SevenNet-l3i5 (machine-learned potential) predicts that cesium thallium fluoride (Cs$_{4}$TlF$_{5}$) [#12] has a minimum optical phonon frequency ω$_{min}$ at the Γ point (imaginary modes negative) of -49.95 1/cm.
PET-OMAD-S (machine-learned potential) predicts that Zn3SSeTe [No. 44] has a minimum optical phonon frequency ω$_{min}$ at the Γ point (imaginary modes negative) of 52.87 1/cm.
GGA-PBEsol predicts that In$_{3}$PAsSb [#44] has a minimum optical phonon frequency ω$_{min}$ at the Γ point (imaginary modes negative) of 38.47 1/cm.
GGA-PBE gives MgZnSSe [#160] (remark: doubtful) a minimum optical phonon frequency ω$_{min}$ at the Γ point (imaginary modes negative) of 67.73 1/cm.
WC predicts that 2H-CuGaO$_{2}$ [#194] (-1% isotropic strain within the (0001) plane) has a minimum optical phonon frequency ω$_{min}$ at the Γ point (imaginary modes negative) of 44.16 1/cm.
EAM (force field) gives TiAl$_{2}$ intermetallic [#65] (-2.4% isotropic strain within the (001) plane) a minimum optical phonon frequency ω$_{min}$ at the Γ point (imaginary modes negative) of 200.3 1/cm.
r²SCAN gives C11b TaNi$_{2}$ a minimum optical phonon frequency ω$_{min}$ at the Γ point (imaginary modes negative) of 175.1 1/cm.
PET-OMat-S (machine-learned potential) gives copper titanium nitride (CuTiN$_{2}$) [#194] a minimum optical phonon frequency ω$_{min}$ at the Γ point (imaginary modes negative) of -190.0 1/cm.
PET-MAD-S 1.6 (machine-learned potential) gives Sn2KAsBr2 [P-6m2] (sheared by +2.4% between the [0001] and [11-20] axes) a minimum optical phonon frequency ω$_{min}$ at the Γ point (imaginary modes negative) of 44.81 1/cm.
SevenNet-0 (machine-learned potential) predicts that magnesium zinc iron fluoride (MgZnFe$_{2}$F$_{10}$) [#5] (remark: not the ground state) has a minimum optical phonon frequency ω$_{min}$ at the Γ point (imaginary modes negative) of 15.26 1/cm.
SevenNet-l3i5 (machine-learned potential) gives Co3Pt2Pd [P4/mmm] a minimum optical phonon frequency ω$_{min}$ at the Γ point (imaginary modes negative) of 59.88 1/cm.
MACE-MPA-0+D3(BJ) (machine-learned potential) gives MoSeTe [P-6m2] a minimum optical phonon frequency ω$_{min}$ at the Γ point (imaginary modes negative) of 20.46 1/cm.
GGA-PBE predicts that TaFe$_{3}$ intermetallic [#225] has a minimum optical phonon frequency ω$_{min}$ at the Γ point (imaginary modes negative) of 200.3 1/cm.
PET-OMat-S (machine-learned potential) gives tantalum niobium vanadium oxide (Ta$_{2}$NbVO$_{10}$) [#6] a minimum optical phonon frequency ω$_{min}$ at the Γ point (imaginary modes negative) of -78.54 1/cm.
SevenNet-0 (machine-learned potential) predicts that zirconium niobium oxide (ZrNbO$_{4}$) [#115] has a minimum optical phonon frequency ω$_{min}$ at the Γ point (imaginary modes negative) of 100.6 1/cm.
GFN1-xTB (tight binding) gives a two-dimensional crystal of molybdenum selenide (MoSe$_{2}$) (uniaxially strained in-plane by +2.4%, normal to a shortest lattice vector) a minimum optical phonon frequency ω$_{min}$ at the Γ point (imaginary modes negative) of 136.0 1/cm.